Simulation summary

compound & symmetry & system & method & result \\
\hline
MgZr2H6 & R-3m & - & DFT-r2SCAN & magnetic moment per atom 0.00 μ_B/atom \\
LaRhHg & Cmcm & - & DFT-r2SCAN & B_0 73 GPa \\
Ti3Pt & Pm-3n & no spin & DFT-r2SCAN & G 57.6 GPa; Young's modulus 155 GPa \\
Pt7InSi2 (112) & I4/mmm & - & DFT-r2SCAN & workfunction 4.93 eV \\
Mn3N & P6_322 & - & PBEsol+DMFT at 600 K with a fixed double counting, paramagnetic & DMFT-calculated electronic gap of the paramagnet 0.0 eV; largest unscreened (instantaneous) local moment along one axis within DMFT 3.50 μB; maximum persistent local moment μ_loc (one Cartesian component, paramagnetic DMFT) 3.20 μB \\
ZrRhSb & P6_3/mmc & - & r2SCANh & D_calc 9.47 g/cm3; energy above the convex hull of competing phases 403 meV per atom \\
Ba2SiSe4 & P21/m & - & r2SCAN+rVV10 & B_0 32 GPa \\
perovskite CaRhO3 & Pnma & - & DFT-r2SCAN & B_0 185 GPa \\